* reaction Ni(acac)* + H* → Ni* + Hacac* on Si-terminated NiSi2(111), Hacac: acetylacetone (enol), acac: acetylacetonate: rev-vdW-DF2 (remark: this method missed its lab check; the barrier may be far too high, as the path may not begin at the reactant's lowest pose; only an estimate, as no saddle converged) activation barrier with respect to the separately adsorbed reactants 1.62 eV
* subsurface interstitial O in stepped Ru(10-15), 1.0 O atoms/nm², most stable site up to 2.15 Å deep: rev-vdW-DF2 greatest distance moved by a host atom 0.50 Å, energy cost of distorting the host lattice 1.93 eV
* zinc-blende GaAs (F-43m, no. 216), C dopant on a Ga site (C_Ga), charge -1, no free-carrier scattering, 1e20 defects/cm³: PBEsol (partly with r2SCAN force constants) + T-matrix and Boltzmann transport (remark: the same calculation in r2SCAN missed its lab check on dopants that give free carriers; the defect's scattering is probably a little low; from a small supercell, whose images affect the defect strongly; the force constants are rough) kL (T = 300 K, boundary scattering length 20 nm) 5.01 W m⁻¹ K⁻¹, kL (T = 300 K, boundary scattering length 100 nm) 9.54 W m⁻¹ K⁻¹, kL (T = 300 K, boundary scattering length 1000 nm) 16.1 W m⁻¹ K⁻¹
* thermal ALD of Al3Ti on Al-terminated Al3Ti(110) from Ti(CH3CH(CH3)O)4, then AlCl3, then H2, doses: 10 Pa for 2 s then 100 Pa for 10 s then 100 Pa for 10 s, with 5 s purges: a mean-field microkinetic model on rev-vdW-DF2 (worse than guessing on published processes) (remark: this model missed its lab check; the model has no sink for the precursor's carbon, so any that stays limits growth; saturation is unsure, as dense layers rebuild the surface; etching; that may be false, as this functional puts deposition too far uphill; the amount may depend on the film's assumed reach) net Al deposition per ALD cycle at 400 °C -11 atoms/nm², net Ti deposition per ALD cycle at 400 °C -3.8 atoms/nm²
* α-cristobalite SiO2(101) with 4.9 single silanols per nm², etch step (*O)3TiF + H2O(g) → (*O)2TiF(OH)···*OH (H2O adding across the Ti-O back bond; Ti in place of the reacting Si atom), 1.63 nm² cell: HSE06-D3(BJ)//r2SCAN+rVV10 with a ωB97M-V cluster correction (remark: not checked against measurements) energy change on adsorption of the intact reactant (negative if bound) -0.64 eV, reaction energy from separated reactants to product -0.13 eV
* adsorbed CH3 species on the N-terminated (10-11) facet of ε-phase TaN: r2SCAN+rVV10//rev-vdW-DF2 (remark: the same calculation in rev-vdW-DF2 missed its lab check) chemisorption or physisorption energy (negative if bound) -2.74 eV, formation energy with CH4(g) and H2(g) as reference states -0.39 eV
* monoclinic-phase (001) HfO2 on top of a-SiO2, O vacancy with added 2 H (charge +4; 1.6 Å into the monoclinic HfO2 from the interface; nearest its centre are O at 2.1 Å, Hf at 2.1 Å and O at 2.2 Å) in a stack: PBEsol on HSE06 geometries (remark: atoms' shifts narrowly missed their lab check; one small model of the interface; the passivant doesn't stay bonded at the defect) defect-induced O 1s BE shift in the initial-state approximation (one atom, 2.8 Å from the defect center) 1.57 eV, defect-induced Hf 4f BE shift in the initial-state approximation (one atom, 3.0 Å from the defect center) 0.90 eV, defect-induced Hf 4f BE shift in the initial-state approximation (one atom, 3.2 Å from the defect center) 0.96 eV, defect-induced initial-state O 1s binding-energy shift averaged over 2 atoms 3.4 Å from the defect center 1.31 eV, defect-induced Hf 4f BE shift in the initial-state approximation (one atom, 3.7 Å from the defect center) 1.44 eV, defect-induced O 1s BE shift in the initial-state approximation (one atom, 3.8 Å from the defect center) 1.58 eV
* an O vacancy in amorphous InGaZnO4, 168-atom sample no. 4: r2SCAN + transition-state theory (remark: a learned potential made the glass; not checked against measurements) lg(D / cm² s⁻¹) at 100 °C for q = +2 -20.6, lg(D / cm² s⁻¹) at 200 °C for q = +2 -16.5, lg(D / cm² s⁻¹) at 300 °C for q = +2 -13.8, lg(D / cm² s⁻¹) at 400 °C for q = +2 -12.0